| Formula | System | Theory | Remark | Quadrupole coupling C_Q of ¹⁷O [MHz] |
|---|---|---|---|---|
| a-InGaZnO4 (low density, 5.53 g/cc) | O atom (bonded to 1 Ga and 2 Zn at 1.81 to 1.94 Å), melt-quench model no. 8, without defects | HSE06 on r²SCAN geometries | such values missed their lab check; a learned potential made the glass | 4.51 |